Experimentally, KAlO2 (cubic, Fd-3m) has a refractive index of 1.603 (single crystal, at 589 nm). When potassium aluminate (space group #122) is calculated with r2SCAN meta-GGA, the mean high-frequency relative permittivity is 2.582, the direction-averaged n(0) is 1.607 and the signed birefringence (nε − nω) is -0.005.